Simulation summary

Formula; System; Functional; Mean number of bonds to the surface [per molecule]; Mean bond length from the molecule's S to the surface's Zn [Å]
uncovered (10-10) surface of hexagonal wurtzite-type ZnO; ordered monolayer of the thiol C12H10S (R-SH → RS* + H*, R = biphenyl-4-yl, H* on a surface anion), 2.39 molecules per nm², 2 per cell; rev-vdW-DF2; 1.5; 2.36